First-principles data

Compound & Symmetry & System & Method & Result \\
\hline
Ru$_{3}$Al$_{2}$B$_{2}$ & Cmmm & - & TM & density of electronic states g(E) within roughly 0.2 eV on either side of the Fermi level 0.393 states/eV per atom \\
Sn$_{2}$Te$_{3}$ & R$\bar{3}$m & +3% biaxial strain in the (0001) plane, other dimensions held & rVV10 & density of electronic states g(E) within roughly 0.2 eV on either side of the Fermi level 0.569 states/eV per atom; strain energy per atom 12.40 meV atom⁻¹; half-trace of the in-plane stress tensor (compression negative) 1.749 GPa \\
TaZrW$_{2}$C$_{4}$ & P2/m & - & optB88-vdW & density of electronic states g(E) within roughly 0.2 eV on either side of the Fermi level 0.342 states/eV per atom \\
NiPd$_{5}$C$_{2}$ & C2 & - & HSE03 & density of electronic states g(E) within roughly 0.2 eV on either side of the Fermi level 0.319 states/eV per atom \\
Ba$_{2}$RuFeO$_{6}$ & Fm$\bar{3}$m & +0.75% uniaxial strain along [111] & v2-sregTM & density of electronic states g(E) within roughly 0.2 eV on either side of the Fermi level 0.487 states/eV per atom; spin polarisation in the vicinity of the Fermi level 68.46 %; maximum local spin moment 3.918 μ_B \\
Nb2S3Te & - & sheet, +1.6% uniaxial strain along a shortest lattice vector, other dimensions held & r2SCAN meta-GGA & density of electronic states g(E) within roughly 0.2 eV on either side of the Fermi level 0.731 states/eV per atom; strain energy per atom 2.142 meV atom⁻¹; uniaxial membrane stress (negative in compression) 1.423 N/m \\
Ta$_{6}$C$_{3}$N & R3 & - & r2SCAN meta-GGA & density of electronic states g(E) within roughly 0.2 eV on either side of the Fermi level 0.432 states/eV per atom \\
HfPdCu & I4mm & -1.5% biaxial strain in the (110) plane & DFT (PBEsol) & density of electronic states g(E) within roughly 0.2 eV on either side of the Fermi level 0.391 states/eV per atom; mean magnitude of the group velocity on the Fermi surface 4.993 10⁵ m/s; strain energy per atom 8.715 meV atom⁻¹; half-trace of the in-plane stress tensor (compression negative) -6.139 GPa \\
PtSbSe & P3m1 & - & DFT (PBEsol) & density of electronic states g(E) within roughly 0.2 eV on either side of the Fermi level 0.454 states/eV per atom; mean magnitude of the group velocity on the Fermi surface 7.100 10⁵ m/s; Hill-averaged shear modulus G$_{H}$ 16.48 GPa; Hill Young's modulus E$_{H}$ 45.87 GPa; relative energy vs. the P213 polymorph 76.60 meV atom⁻¹; Poisson's ratio (Voigt–Reuss–Hill average) 0.392 \\
TaNiAgAl & F-43m & - & DFT-LDA & density of electronic states g(E) within roughly 0.2 eV on either side of the Fermi level 0.525 states/eV per atom; mean magnitude of the group velocity on the Fermi surface 4.491 10⁵ m/s \\
HfTe & P4/nmm & +1.2% biaxial strain in the (001) plane & HISS & density of electronic states g(E) within roughly 0.2 eV on either side of the Fermi level 0.535 states/eV per atom; mean magnitude of the group velocity on the Fermi surface 3.162 10⁵ m/s \\
Sc$_{3}$VRu$_{4}$ & R$\bar{3}$m & +1.5% biaxial strain in the (0001) plane, other dimensions held & DFT (PBEsol) & density of electronic states g(E) within roughly 0.2 eV on either side of the Fermi level 0.603 states/eV per atom; strain energy per atom 7.998 meV atom⁻¹; half-trace of the in-plane stress tensor (compression negative) 5.690 GPa \\